| formula | symmetry | case | functional | near-Fermi-level density of states (DOS, window half-width ≈ 0.4 eV) [states/eV per atom] | maximum atom-resolved spin moment [μ_B] |
|---|---|---|---|---|---|
| UPdSb2 | P4/nmm | +3% biaxial strain in the (001) plane | DFT-r2SCAN | 0.664 | 2.349 |